Simulation summary

monoclinic Fe3NiLi4O8 (space group C2) by r²SCAN => D_calc 4.54 g/cm^3, cohesion energy 4.78 eV atom⁻¹
monoclinic InLi3Cl6 (space group C2) by r2SCAN+rVV10 => D_calc 2.82 g/cm^3, cohesion energy 3.38 eV atom⁻¹
trigonal Be2BO2N (space group P3m1) by GGA-PBE => D_calc 3.14 g/cm^3, E_hull (compound itself excluded from the hull) 102 meV/atom, cohesion energy 6.35 eV atom⁻¹
hexagonal IrSrP (space group P-6m2) by r2SCAN+rVV10 => D_calc 8.04 g/cm^3, E_hull (compound itself excluded from the hull) 154 meV/atom, cohesion energy 5.32 eV atom⁻¹, electronic density of states at the Fermi level N(EF) 0.69 per eV per atom
MoBe4C3 (space group P63/mmc) by r²SCAN => D_calc 4.62 g/cm^3, E_hull (compound itself excluded from the hull) 1 meV/atom, cohesion energy 5.72 eV atom⁻¹
monoclinic ErBaAgS3 (space group C2/m) by GGA-PBE => D_calc 5.71 g/cm^3, E_hull (compound itself excluded from the hull) 18 meV/atom
monoclinic InScHo2O6 (space group C2/m) by optB86b-vdW => D_calc 8.05 g/cm^3
CdI2-type MgI2 by r2SCAN+rVV10 => D_calc 4.49 g/cm^3, E_hull (compound itself excluded from the hull) -654 meV/atom, cohesion energy 2.80 eV atom⁻¹ [experimental value: density 4.43 g/cm³ (298 K), cohesive energy 174.3 kcal/mol (298 K)]
tetragonal In2AgLiTe4 (space group I-42m) by r²SCAN => D_calc 5.30 g/cm^3, E_hull (compound itself excluded from the hull) 8 meV/atom, cohesion energy 2.86 eV atom⁻¹
tetragonal Ni2SrP2 (space group I4/mmm) by r²SCAN => D_calc 5.28 g/cm^3, E_hull (compound itself excluded from the hull) -1 meV/atom, cohesion energy 4.45 eV atom⁻¹, electronic density of states at the Fermi level N(EF) 0.59 per eV per atom
rhombohedral HfFe3N4 (space group R3m) by r²SCAN => D_calc 7.32 g/cm^3, cohesion energy 5.52 eV atom⁻¹
orthorhombic Nb2CeO6 (space group Pmma) by r2SCAN+U => D_calc 5.67 g/cm^3
RbBSe3 (space group P21/c) by r2SCAN+rVV10 => D_calc 4.19 g/cm^3, E_hull (compound itself excluded from the hull) -9 meV/atom, cohesion energy 3.71 eV atom⁻¹
ScOs2 (space group P63/mmc) by r²SCAN => D_calc 14.26 g/cm^3, E_hull (compound itself excluded from the hull) -190 meV/atom, cohesion energy 7.18 eV atom⁻¹, electronic density of states at the Fermi level N(EF) 0.88 per eV per atom
monoclinic NbHfLaO6 (space group C2) by GGA-PBE => D_calc 6.56 g/cm^3, E_hull (compound itself excluded from the hull) 56 meV/atom, cohesion energy 7.24 eV atom⁻¹
trigonal MnK2F6 (space group P-3m1) by r2SCAN+U => D_calc 3.28 g/cm^3, E_hull (compound itself excluded from the hull) -63 meV/atom [experimental value: density 3.125 g/cm³ (trigonal, K2GeF6 type, X-ray diffraction)]